First-principles data

r²SCAN+rVV10 run on FeCo2Ni2 (I4mm), Ru substituting for Co (next to 8 Co and 4 Fe), 1 in 18 finished: DOS within ~0.4 eV of EF = 0.861 states/eV per atom, spin polarisation in the vicinity of the Fermi level = -64.76 %, M_tot per cell = 69.89 Bohr magnetons, max. atomic spin moment ms = 2.950 Bohr magnetons